Calculated properties

CuFePb [P4/nmm], in the unit cell of CuFeSb
functional: SCAN+rVV10
magnetic moment: 0.9 μ_B/atom

InCrO2 [C2/m], +0.75% biaxial strain in the (010) plane
functional: PBEsol
magnetic moment: 0.0 μ_B/atom

HfTi₂VO₈ [C222], biaxially strained by +0.8% in the (100) plane
functional: r²SCAN
magnetic moment: 0.1 μ_B/atom

NbMn₂Ga [Fm3̄m], (001)-layered antiferromagnetic order
functional: MVS
magnetic moment: 0.0 μ_B/atom

KCo2F5 [Imma]
functional: r²SCAN
magnetic moment: 0.0 μ_B/atom

ScMn₂In₄ [I4/mmm]
functional: HSE06
magnetic moment: 1.2 μ_B/atom

CrPd₂O₆ [C2/m], (010)-layered antiferromagnetic order
functional: HSE06
magnetic moment: 0.0 μ_B/atom

Fe7Pd9 [I4/mmm], +1% biaxial strain in the (110) plane, other dimensions held
functional: HSE06
remark: not the ground state
magnetic moment: 0.3 μ_B/atom

Ba₂UCoO₆ [Fm3̄m]
functional: PBEsol+U
magnetic moment: 0.3 μ_B/atom

CrPt₅ [P4/mmm]
functional: r2SCAN+SOC
magnetic moment: 0.5 μ_B/atom

Pt₅CoAl₄ [P4/mmm]
functional: PBEsol
magnetic moment: 0.2 μ_B/atom

FeNi₅ [P4/mmm], biaxially strained by +3% in the (001) plane
functional: r²SCAN
magnetic moment: 1.1 μ_B/atom

Mn₄FeNi₃ [Pmmm], [010] axis strained uniaxially by +2%
functional: PBEsol
magnetic moment: 2.1 μ_B/atom

Fe₅Ge₃ [I4/mcm]
functional: BEEF-vdW
magnetic moment: 1.3 μ_B/atom
lab value: Fe5Ge3 (B8_2, P63/mmc): saturation moment per atom 1 μB (0 K)

Ir₃Co₄ [R3m], [11̄00] axis strained uniaxially by -2%
functional: PBEsol
magnetic moment: 0.9 μ_B/atom

Cu₂RhF₆ [R3̄]
functional: rVV10
magnetic moment: 0.1 μ_B/atom